tetragonal In₂PAs (P-4m2), +0.75% uniaxial strain along [001]; DFT-PBEsol; lowest optical phonon frequency at Γ (imaginary shown as negative): 58.50 cm-1
monoclinic Co₂PtAl₄ (Cm); WC; theoretical band-gap energy: 0.00 eV
CaI2 (Pnnm), +0.8% uniaxial strain along [010]; DFT-r2SCAN; lowest optical phonon frequency at Γ (imaginary shown as negative): 31.54 cm-1; ⟨ε∞⟩: 3.550; directionally averaged long-wavelength refractive index: 1.884; vs expt.: unstrained CaI2 (P-3m1): refractive index = 1.8 (at 410 nm)
monoclinic TaNb₅Sb₆ (Cm); PET-MAD-S 1.6 (machine-learned potential); K0: 114 GPa